Computed values

Mo (Im-3m, No. 229), substitutional-interstitial Al-H pair (Al on the Mo site), 108-site supercell, pair separation 4.76 Å, 1 common host neighbor, H coordinated by 4 Mo | RPBE on rescaled r²SCAN geometries (remark: not checked against measurements) | pair binding energy (positive when binding is favorable): 0.037 eV
Co (Fm-3m, No. 225), kink in the A-type step on the (111) surface, 6-fold coordinated Co site (neighbors within 2.94 Å) on vicinal (659) with 8.1 Å wide terraces and a kink–kink distance of 8.6 Å, no reconstruction | PBEsol | outward displacement from the bulk position normal to the vicinal surface: -0.13 Å | mean bond-length relaxation (d − d_bulk)/d_bulk: -2.9 % | centre of the occupied d band (ε_d − E_F): -2.04 eV | site-resolved magnetic moment: 1.88 μB
shorted FeCAP made of (001)-oriented Pca21 Hf0.5Zr0.5O2 and W(110) electrodes, 8 cation planes thick, ordered alloy, bcc W strained to fit the film, abrupt single-domain model, polarization counted from cubic fluorite, with Sr in place of all the outermost cations and 1 O removed for each outermost cation at its top interface, polarized away from the top interface, at the interface that the polarization points toward | r²SCAN+rVV10 (remark: not checked against measurements) | height of the first electrode layer above the film's outermost cations: 2.54 Å | first-layer buckling of the electrode: 0.33 Å | areal Bader charge density of the nearer half of the electrode: -0.11 e/nm² | mean O Bader charge (outermost O sites of the film): -1.26 e | largest outward offset of the film's O from its terminal cation layer: 0.87 Å
an O vacancy in amorphous In-Zn oxide (In:Zn = 1:3), Fermi level at the conduction band minimum, against ½O2 | r²SCAN (remark: a learned potential made the glass; not checked against measurements) | σ_Ef at the most stable site, over samples, q = +2: 0.29 eV
SiO2(101) (α-cristobalite, 4.9 single silanols/nm²), band of the antisymmetric C-H stretch of CH3 bonded to In (4 modes per cell) at the reacting site after the step O-SiMe3* + InMe3 → O-InMe2* + SiMe4 (earlier: SiMe3(NMe2) binds at O-H and loses NMe2 as HNMe2), computational cell 1.6 nm² in area | PBEsol (remark: such values missed their lab check in r2SCAN+rVV10; another conformer than in r2SCAN+rVV10; the product may have lower forms) | intensity-weighted average harmonic wavenumber: 3069 cm^-1
amorphous In-Zn-O with In:Zn = 1:2, Zn atom (bonded to 4 O; 3.14 Å from the defect) at an O vacancy (charge +2; the missing O was bonded to 2 In and 2 Zn; nearest metals Zn at 1.9 Å, In at 1.9 Å, Zn at 2.0 Å, In at 2.5 Å and Zn at 3.0 Å) | r²SCAN (remark: not checked against measurements; a learned potential made the glass; without the cell's charged background, about 0.2 eV higher per unit of positive charge; with the core hole its sign may differ) | initial-state contribution to the Zn 1s binding energy shift from the average over Zn atoms in the defect-free film: -0.24 eV | Zn 1s BE shift (initial state only, same atom, defective minus pristine): 0.20 eV
S at a subsurface interstitial site of Si-terminated Mo3Si(110), S coverage of 1.5 atoms/nm², most favorable site 2.15 to 4.3 Å beneath the surface | rev-vdW-DF2 (remark: metastable, as a structure with a displaced host atom lies over 1 eV lower) | height of S relative to the top atomic plane of the clean surface: -3.96 Å | distance between S and the closest Si atom: 2.02 Å | distance between S and the closest Mo atom: 2.25 Å | Bader charge of the sulfur atom: -1.36 e
one Ag interstitial in porous carbon-doped oxide (SiCOH) with a methyl-to-Si ratio of 2/3, q = +1, midgap Fermi level, mean over the most stable site in each supercell | r²SCAN+rVV10 on r²SCAN geometries (remark: not checked against measurements; the glass is a bond-switching model) | solution energy with respect to elemental bulk Ag: 2.11 eV | E_sol (ref. free Ag atom): -1.06 eV
amorphous InGaZnO_x (In/Ga/Zn molar ratio 1/3/2), O atom (neighbours Ga at 1.87 Å (which has 4 O), Zn at 1.88 Å (3 O), In at 2.07 Å (5 O); 3.83 Å from the defect) at an O vacancy (charge 0; the missing O was bonded to 2 In, 1 Ga and 1 Zn; nearest metals In at 1.8 Å, Zn at 1.9 Å, In at 2.3 Å, Zn at 3.2 Å and Ga at 3.2 Å) | LAK on r²SCAN geometries (remark: such values missed their lab check; a learned potential made the glass; includes a lasting rearrangement of the glass) | ¹⁷O quadrupolar coupling constant C_Q: 4.34 MHz | EFG asymmetry parameter η: 0.14
amorphous InGaZnO_x (In/Ga/Zn molar ratio 1/4/1), O atom (bonded to 2 In and 1 Ga at 1.81 to 2.22 Å), defect-free, melt-quenched sample 3 | r²SCAN with semicore states (remark: such values missed their lab check; a learned potential made the glass) | ¹⁷O quadrupolar coupling constant C_Q: 4.38 MHz
As_Ga near the HfO2/GaAs(110) interface, 7.1 Å into GaAs from interface 2, lower (110) face of GaAs against HfO2, site bonded to 4 As | TASK (remark: one site in one model; shallow levels aren't counted) | equilibrium trap charge state with the Fermi level at E_v of GaAs: 2 e | stable charge state at the CBM of GaAs: -2 e
Cu (Fm-3m), Zn-F pair (Zn on Cu's site and F on Cu's site), 108-site supercell, 3.94 Å apart, on lattice sites 3.57 Å apart, sharing no host neighbours | RPBE on rescaled r²SCAN geometries (remark: the same calculation in r2SCAN missed its lab check on indium's pairs in Cu and Ag) | pair binding energy (positive when binding is favorable): 0.015 eV
shorted FeCAP made of (111)-oriented Pca21 Hf0.5Zr0.5O2 and Ru(0001) electrodes, 6 cation planes thick, ordered alloy, hcp Ru strained to fit the film, abrupt single-domain model, polarization counted from cubic fluorite, with Mg in place of all the outermost cations and 1 O removed for each outermost cation at its top interface, polarized away from the top interface, at the interface that the polarization points toward | r²SCAN+rVV10 (remark: not checked against measurements) | height of the first electrode layer above the film's outermost cations: 2.84 Å | first-layer buckling of the electrode: 0.15 Å | areal Bader charge density of the nearer half of the electrode: -0.49 e/nm² | mean O Bader charge (outermost O sites of the film): -1.28 e | largest outward offset of the film's O from its terminal cation layer: 0.83 Å
cassiterite (SnO2), Hg_Sn defect, net spin moment: 2 μB for charge 0, 1 μB for charge -1 | HISS + one-dimensional multiphonon theory with HSE06 coupling (remark: from an extrapolated curve; depends on where the coupling is taken; such values missed their lab check badly, and real capture can be far faster) | direct nonradiative multiphonon electron capture cross section at T = 300 K, initial charge state 0: 3.6e-19 cm²
amorphous Ga-Zn oxide (Ga:Zn = 5:1), O atom (bonded to 1 Ga and 2 Zn; 2.28 Å from the defect) at interstitial H (charge -1; as a hydroxyl; nearest metals Ga at 2.4 Å, Ga at 2.5 Å, Ga at 2.5 Å, Ga at 2.7 Å and Ga at 2.9 Å) | r²SCAN (remark: such values missed their lab check; a learned potential made the glass; metals trap two of the electrons; includes a lasting rearrangement of the glass) | ¹⁷O quadrupolar coupling constant C_Q: 4.10 MHz | EFG asymmetry parameter η: 0.73
protonolysis reaction Ni(CH2CHCH2)2(g) + HI(g) → Ni(CH2CHCH2)I(g) + CH3CHCH2(g) | ωB97X-D3(BJ) | entropy change of the reaction at 298 K and 1 bar: 59.0 J/(mol K) | zero-point energy correction to the reaction enthalpy: 11.6 kJ/mol
t-phase Hf0.5Zr0.5O2 (space group P42/nmc) with 3.12 cation% La and 3.12 cation% P, relaxed lattice parameters and positions (zero stress), one Hf15Zr15LaPO64 SQS, no configurational averaging | PBEsol (remark: the same calculation in r2SCAN+rVV10 missed its lab check) | relative energy (polar Pca2_1 phase = 0): -24.8 meV per formula unit
Ga dangling bond with two As and one O back-bond near the Al2O3/cation-terminated In0.5Ga0.5As(001) interface, 0.5 Å into the In0.5Ga0.5As from interface 1, the upper cation-terminated (001) face of In0.5Ga0.5As against Al2O3, total charge 0, reaction: Ga• + HF → Ga-F + H | r²SCAN+rVV10 (remark: one path at one site in one model; the released atom ends up bonded, not free; an end point may not be fully relaxed; more than one step, with one saddle converged; not checked against measurements) | ΔE_TS vs. DB⁰ + HF(g): 0.03 eV
Rh(hfac)(CO)2 adsorbed on Rh(211) precovered with 5.6 CH3 per nm², 1.78 nm² cell, hfac: hexafluoroacetylacetonate | r²SCAN+rVV10//rev-vdW-DF2 (remark: the same calculation in rev-vdW-DF2 missed its lab check on clean surfaces; the slab's lower magnetic state isn't used) | surface binding energy of the adsorbate, E_b (negative if bound): -2.66 eV | weakening of adsorption relative to the clean surface (positive if weaker): 2.01 eV
SiMe3(NMe2) adsorbed on bare 4H-SiC(11-20), coverage 0.93 per nm², intact | rev-vdW-DF2//r²SCAN+rVV10 (remark: the same calculation in r2SCAN+rVV10 missed its lab check; at best metastable, as a reacted form is lower in r2SCAN+rVV10) | adsorption energy, negative when adsorption is favourable: -1.64 eV
alpha-Al2O3, Ca_Al–H_i, charge -1, spin 1/2, about C1 symmetry, nucleus: O with 3 Al at 1.81 to 1.93 Å, 1 H at 1.98 Å and 1 Ca at 2.08 Å, 1.98 Å from the atom with the most spin | HSE06 (remark: this charge is never the stable one) | ¹⁷O A-tensor eigenvalue of smallest magnitude: -42.7 MHz | oxygen-17 hyperfine interaction tensor eigenvalue with the middle absolute value: -42.8 MHz | largest-magnitude principal value of the ¹⁷O hyperfine tensor: -71.1 MHz | A_iso^core(¹⁷O): 6.67 MHz
BP (space group F-43m) doped with 6.7×10²⁰ cm⁻³ Cd occupying 1.56% of the B sublattice, neutral dopants in a periodic supercell, undoped r2SCAN lattice parameters, without SOC | HSE06 on r²SCAN geometries (remark: not checked against measurements; its carriers are neither clearly free nor bound; the valence band edge is ill-defined) | calculated centre of gravity of the impurity band in the band gap above the top of the valence band: 0.28 eV | calculated minimum energy E_min of the impurity-derived gap states (vs. VBM): 0.05 eV | calculated maximum energy of the in-gap impurity band (IB), referenced to E_v: 0.47 eV | fractional occupancy f of the in-gap impurity band: 81 % | Cd site-projected character of the impurity band (IB) within the bandgap: 13 % | contribution from the neighbours of Cd to the impurity band in the band gap: 29 %
CH2CHCCH adsorbed on Al-terminated Ni2Al3(10-11) | optB88-vdW//rev-vdW-DF2 (remark: the same calculation in rev-vdW-DF2 missed its lab check on binding energies) | adsorption free energy in the harmonic approximation at 200 °C and 10 Pa: -2.19 eV | adsorption free energy in the harmonic approximation at 300 °C and 10 Pa: -1.89 eV | adsorption free energy in the harmonic approximation at 400 °C and 10 Pa: -1.58 eV
amorphous In-Ga-Zn oxide (In:Ga:Zn = 3:1:1), O atom (bonded to 4 In; 3.54 Å from the defect) at an O vacancy (charge 0; the missing O was bonded to 4 In; nearest metals In at 1.8 Å, In at 2.1 Å, In at 2.4 Å, In at 2.6 Å and In at 3.8 Å) | LAK on r²SCAN geometries (remark: such values missed their lab check; a learned potential made the glass) | ¹⁷O quadrupolar coupling constant C_Q: -1.78 MHz
Ru (P63/mmc), Cl-F pair (Cl off-centre on a vacant Ru site and F off-centre on a vacant Ru site), 96-site supercell, 2.42 Å apart, on lattice sites 2.65 Å apart, sharing no host neighbours, Cl beside 4 Ru, F beside 2 Ru | RPBE on rescaled r²SCAN geometries (remark: the same calculation in r2SCAN missed its lab check on indium's pairs in Cu and Ag; may include binding to the vacancies beside the guests) | pair binding energy (positive when binding is favorable): 1.344 eV
AlN(0001) with 3/4 ML of F (1 ML = one per top-layer Al atom), surface Al atom (bonded to F and 3 N; 1.7 Å below the adsorbate-free surface's top heavy atom) beside reacted SiMe3Cl (split into C3H9Si (on F) and Cl (on Al)), surface coverage 1.00 nm⁻² | r²SCAN ΔSCF on r²SCAN+rVV10 geometries (remark: its lab check passed, but had no case like this; the slab has an unscreened polarization field; the slab's own field lowers the top's lines by roughly 0.55 eV against the substrate's; its calibration, in a metal, may not carry over; other products may be lower) | Al 2p3/2 binding energy (referenced to the vacuum level of the adsorbate-free surface, calibrated to one measured line): 79.65 eV
interstitial Cl in amorphous In-Ga oxide (In:Ga = 3:1), mean over sites, Fermi level at the conduction band minimum, against ½Cl2 | DD-PBE0 (remark: a learned potential made the glass; not checked against measurements) | E^f (q = -1): -0.29 eV
slab of Ge(111) whose top-layer atoms are each capped with one H, etch step (*Ge)2Ge(OH)2 + HF(g) → (*Ge)GeF(OH)2 + *GeH (HF breaking the Ge-Ge back bond; once the site has reacted with 1 H2O), simulation box with 1.25 nm² in-plane area | r²SCAN+rVV10 | equilibrium length of the product's new Ge-F bond: 1.78 Å | equilibrium length of the product's new Ge-H bond: 1.53 Å
bare Au(111) surface, ordered monolayer of the carboxylic acid C7HF5O2 (R-COOH → RCOO* + ½ H2, R = pentafluorophenyl), 1-molecule cell, 2.75 molecules/nm² | rev-vdW-DF2 (remark: this kind of calculation missed its lab check; without the herringbone reconstruction) | monolayer thickness (top atom of the uncoated surface to top atom of the molecules, excluding H): 6.2 Å
gaseous HfCpCl3, name: trichloro(cyclopentadienyl)hafnium | binary-encounter-Bethe (BEB) theory on G0W0 levels//ωB97X-D3(BJ) (remark: not checked against measurements) | Maxwellian electron-impact ionization rate coefficient at T_e = 2 eV: 5.8e-16 m³/s | Maxwellian electron-impact ionization rate coefficient at T_e = 3 eV: 5.2e-15 m³/s | Maxwellian electron-impact ionization rate coefficient at T_e = 5 eV: 3.5e-14 m³/s | Maxwellian electron-impact ionization rate coefficient at T_e = 10 eV: 1.8e-13 m³/s
Hf0.5Zr0.5O2 in the polar orthorhombic Pca2_1 phase, (011) epitaxial film, biaxial strain of -1%, alloy modelled by one Hf16Zr16O64 SQS, spatially uniform switching via a tetragonal structure | r²SCAN+rVV10 | transition-state cell volume normalised by the number of cation sites: 33.29 Å³ | calculated E_gap (at the transition state): 4.9 eV
SnSSe-on-HfSe2 bilayer, AbC BcA stacked, with the SnSSe layer ordered S-Sn-Se upward, stacking listed bottom to top, anions in uppercase, layers strained to a common in-plane lattice constant | HSE06-D3(BJ) on r²SCAN+rVV10 geometries (remark: not checked against measurements; sensitive to the layer spacing, which this method didn't relax) | total energy relative to the AbC AbC-stacked bilayer: 28.06 meV per unit cell